First-principles data

## MoAl$_{5}$ (space group P6$_{3}$22, hexagonal), Li dopant on an Al site (Li$_{Al}$) (site 2 of 3), dopant: Li, 10%
r²SCAN+D3(BJ) results
electronic density of states near the Fermi level (within about 0.4 eV): 0.472 states/eV per atom

## BaNiGe, (001)-oriented film, slab thickness of about 8 Å, indexed in the ordered cell, Ge atoms nearest the surface replaced with Sn
DFT (PBEsol) results
electronic density of states near the Fermi level (within about 0.2 eV): 0.945 states/eV per atom

## HfCoAl$_{5}$ (space group P4/mmm, tetragonal)
mBEEF results
electronic density of states near the Fermi level (within about 0.4 eV): 0.321 states/eV per atom

## Sr$_{3}$Ti$_{2}$AlO$_{9}$ (space group P$\bar{3}$m1, trigonal), Hf dopant on a Ti site (Hf$_{Ti}$), on 1 of 6 sublattice sites
DFT (PBEsol) results
electronic density of states near the Fermi level (within about 0.4 eV): 0.387 states/eV per atom

## Ni6Ge2Si (space group P-62m), (10-10) surface, 5.6 Å film
DFT-LDA results
remark: doubtful: it includes the strain energy of another functional's geometry
surface energy γ: 2.21 J/m^2

## Mg$_{3}$HfCo$_{8}$ (space group P3m1, trigonal), neutral Mg monovacancy (V$_{Mg}$) (next to 12 Co and 4 Mg), pure-element reservoirs, 36-atom supercell
DFT (PBEsol) results
formation enthalpy: 2.50 eV

## Hf$_{2}$TaPt$_{9}$ (space group P4/mmm, tetragonal), neutral Pt monovacancy (V$_{Pt}$) (site 2 of 4), periodic cell with 24 atoms
vdW-DF results
electronic density of states near the Fermi level (within about 0.4 eV): 0.633 states/eV per atom

## Y$_{2}$VAsO$_{8}$ (space group I$\bar{4}$m2, tetragonal), (100) surface, 3.5 Å thick
HSE06 hybrid DFT results
calculated minimum direct band gap: 5.425 eV

## LaPtAu$_{3}$ (space group Imm2, orthorhombic)
r2SCAN meta-GGA results
electronic density of states near the Fermi level (within about 0.4 eV): 0.386 states/eV per atom
isotropic shear modulus μ (Hill approximation): 14.14 GPa
Hill-averaged Young's modulus: 40.75 GPa
highest phonon frequency at q = 0 for the cell used in the calculation: 181.2 cm^-1
Poisson's ratio from the Hill-averaged bulk and shear moduli: 0.441
longitudinal sound velocity v$_{l}$ (polycrystalline): 3.039 km s⁻¹

## Ti$_{2}$VCN$_{2}$ (space group I4mm, tetragonal), B dopant on a C site (B$_{C}$), on 1 of 5 sublattice sites
HSE06 hybrid DFT results
electronic density of states near the Fermi level (within about 0.4 eV): 0.348 states/eV per atom

## Sc6Zn2CS (space group C2/m)
HSE06 hybrid DFT results
incompressibility: 79 GPa

## Sc$_{2}$Ir$_{3}$Rh$_{3}$B$_{4}$ (space group P2/m, monoclinic), Fe dopant on an Ir site (Fe$_{Ir}$) (site 1 of 2), on 1 of 6 sublattice sites
HISS results
electronic density of states near the Fermi level (within about 0.4 eV): 0.121 states/eV per atom

## Hf$_{2}$Ti$_{2}$Cr$_{3}$N$_{7}$ (space group R3m, rhombohedral), As dopant on a N site (As$_{N}$) (site 6 of 7), dopant: As, 14.3%
BLYP results
electronic density of states near the Fermi level (within about 0.4 eV): 0.421 states/eV per atom
spin polarisation near the Fermi level: -18.66 %
cell spin magnetic moment: 4.963 Bohr magnetons
largest local magnetic moment (spin contribution): 2.336 Bohr magnetons

## ordered La$_{2}$Ru$_{2}$Al$_{0.5}$Ga$_{0.5}$ (space group C2, monoclinic)
DFT (PBEsol) results
incompressibility: 96 GPa

## Nb6Zn7 (space group R-3m)
r2SCAN meta-GGA results
lattice parameter a: 5.048 angstrom
c-axis length: 27.28 angstrom

## HfPdSi (space group Pnma, orthorhombic), neutral Hf-on-Pd antisite (Hf$_{Pd}$), periodic cell with 24 atoms
r2SCAN meta-GGA results
average outward breathing displacement of the defect's nearest neighbours: 0.036 angstrom
maximum host-atom displacement Δr$_{max}$: 0.120 angstrom